Within DD-RSH-CAM, the In_Zn defect in MgZn7Se8 (space group F-43m, cubic) (an ordered alloy, on the 4b site with 4 Se neighbours at a mean 2.47 Å) is found to have a nearest-neighbour In–Se distance, charge state +1 of 2.58 Å, an off-center distance of the In dopant, charge state +1 of 0.01 Å, a nearest-neighbour In–Se distance, charge state 0 of 2.68 Å, an off-center distance of the In dopant, charge state 0 of 0.09 Å, a nearest-neighbour In–Se distance, charge state -1 of 2.78 Å and an off-center distance of the In dopant, charge state -1 of 1.12 Å.